Simulation summary

Task: estimate the r2SCAN with semicore states result for an O atom (bonded to 2 In and 1 Zn at 1.95 to 2.11 Å) in amorphous In-Ga-Zn oxide (In:Ga:Zn = 5:1:6) (defect-free, quenched sample 6) (remark: such values missed their lab check; a learned potential made the glass).
Answer: ¹⁷O quadrupolar coupling constant C_Q -5.06 MHz

Q: What does r2SCAN+rVV10//rev-vdW-DF2 give for the reaction CHCHCHCHCHCCHCH* → CHCHCCHCH* + CHCHCH* on Al/Cu-terminated η2-CuAl(001) (axes b < c < a) (remark: the same calculation in rev-vdW-DF2 missed its lab check; the surface itself rearranges)?
A: The activation energy (E_a) relative to the adsorbed reactant state is 1.07 eV.

Q: What does LAK on r2SCAN geometries give for an In atom (bonded to 5 O; 2.38 Å from the defect) at an O vacancy (charge +2; the missing O was bonded to 4 In and 1 Zn; nearest metals In at 2.3 Å, In at 2.3 Å, Zn at 2.4 Å, In at 2.4 Å and In at 2.5 Å) in a-InZnO (In:Zn = 2:1) (remark: such values missed their lab check, which had only other elements; a learned potential made the glass)?
A: The C_Q(¹¹⁵In) is 205 MHz.

Task: estimate the RPBE//r2SCAN+rVV10 result for formerly bare ZrN(100) after exchanging 7.2 N per nm² for F at 3 F per N (periodic surface cell, 0.84 nm² in area) (remark: a rebuilt layer, which a real surface needn't reach).
Answer: φ 4.89 eV and Φ(modified) − Φ(unmodified) 2.76 eV

Task: estimate the optB88-vdW//rev-vdW-DF2 result for H abstraction from H2O* by Me-amd* yielding OH* and HMe-amd* on the (0001) surface of cobalt (HMe-amd: N,N'-dimethylacetamidine, Me-amd: N,N'-dimethylacetamidinate) (remark: the same calculation in rev-vdW-DF2 missed its lab check).
Answer: energy barrier measured from the isolated adsorbed reactants 0.29 eV

Task: estimate the r2SCAN+rVV10 result for the etch step (*O)SiF3 + HF(g) → *OH + SiF4(g) (HF breaking the last Si-O back bond, with a neighbouring group of the surface as the proton's relay; once the site has reacted with 2 HF) on amorphous SiO2 with 1.4 free OH per nm² (at the Si that starts bonded to F at 1.56, F at 1.57, F at 1.58 and O at 1.59 Å, whose 1.59 Å bond breaks, 1.45 nm² cell) (remark: one patch of a glass that a learned potential made; one site of one small amorphous model; the saddle covers only a later part of the step; the surface is metastable, as it has a lower form).
Answer: ΔZPE‡ (relative to the adsorbed state) -0.06 eV and ΔZPE (separated reactants → TS) 0.01 eV

Q: What does ωB97M-V/SMD//B3LYP-D4 give for Si-O bond breaking by F⁻(aq) in SiGe modeled as a SiH2(GeH3)-OH cluster (microsolvated by 3 extra waters, 1 mol/L etchant, associative route) (remark: this method missed its lab check; rough, as its top isn't a saddle)?
A: The gas-phase electronic component of the free-energy barrier at 25 °C is 1.0 kJ mol⁻¹, the implicit solvation contribution to the free energy barrier at 25 °C is 27.7 kJ mol⁻¹, the vibrational zero-point term in the activation Gibbs energy at T = 25 °C is 2.2 kJ mol⁻¹, the thermal enthalpy correction to ΔG‡ (excluding ZPE) at 25 °C is -0.3 kJ mol⁻¹ and the −TΔS‡ at 25 °C is 52.3 kJ mol⁻¹.

Q: What does PBE0-D3(BJ)/SMD//B3LYP-D4 give for the attack of two HF molecules in water that cleaves the Si–O bond of Si(OSiH3)3-OSiH3 (a molecular model of SiO2) (extra explicit H2O: 3, etchant: 1 mol/L, preassociated, mechanism: associative) (remark: this method missed its lab check; in ωB97M-V/SMD it lies below a neighboring minimum, so is no barrier from that side)?
A: The G_rel of the 2nd TS (H transfer, 25 °C, reference: reactants at infinite separation) is 59.6 kJ mol⁻¹.

Task: estimate the optB88-vdW//rev-vdW-DF2 result for the reaction CO2* → CO* + O* on Ni-terminated δ-Ni2Si(100) (axes b < a < c) precovered with 5.7 CO per nm² (slab area 1.05 × 10⁻¹⁴ cm² per cell) (remark: the same calculation in rev-vdW-DF2 missed its lab check on clean surfaces' barriers; the layer rearranges into a higher form than its reference, and a lower one may exist).
Answer: activation energy (E_a) relative to the adsorbed reactant state 0.72 eV, transition-state energy relative to the separately adsorbed products 1.42 eV and transition-state energy relative to the gas-phase reactant 0.37 eV

Task: estimate the LAK + Landauer transport result for P at the Σ9 symmetric tilt GB in bcc W with boundary plane (114) and tilt axis [1-10] (interstitial solute, areal density 2.35 nm⁻²) (remark: the same calculation in r2SCAN missed its lab check on pure metals' clean boundaries; the functionals differ widely on the added resistance; may not be converged).
Answer: impurity-induced excess boundary resistance (resistance × area) 0.37 fΩ m², Sharvin-corrected specific resistance 1.92 fΩ m², average electron reflection coefficient 59.5 % and area-normalized Landauer conductance 0.3104 ×10¹⁵ S/m²

Q: What does r2SCAN ΔSCF on r2SCAN+rVV10 geometries give for a Ti atom (in C6H18N3Ti; bonded to 3 N, and to O of the surface) of the adsorbed product of the step O-H* + Ti(NMe2)4 → O-Ti(NMe2)3* + HNMe2 on Ge(100)-(2×1), with one OH and one H on each dimer, and every OH on the same side of the row (coverage 0.78 per nm²) (remark: not checked against measurements; the product may have lower forms; less sure, as electrons probably drifted into a level that the hole pulls down; less sure for a transition metal in a compound)?
A: The core-level Ti 2p3/2 binding-energy shift (relative to Ti bonded to 4 N in gaseous Ti(NMe2)4) is -0.21 eV and the final-state (screening) part of the Ti 2p3/2 shift (relative to Ti bonded to 4 N in gaseous Ti(NMe2)4) is -1.16 eV.

Task: estimate the DD-r2SCAN result for a defect pair of Ga-site Sc and a vacant Ga site in wurtzite gallium mononitride (most favourable atomic arrangement for each defect charge) (remark: not checked against measurements).
Answer: defect relaxation volume in charge state -1 at E_F = E_VBM 8.2 Å³, defect relaxation volume in charge state -1 at E_F = E_CBM 2.1 Å³, gradient of formation energy against tensile biaxial strain, (001) plane, charge -1, p-type limit (E_F at VBM) -205 meV/%, lowest slope of formation energy vs. tensile strain among defect orientations, uniaxial stress along [100], charge -1, Fermi level at the valence band maximum -70 meV/% and max. dE_f/dε over orientations (uniaxial stress ∥ [100], tensile ε > 0, q = -1, E_F = E_VBM) -67 meV/%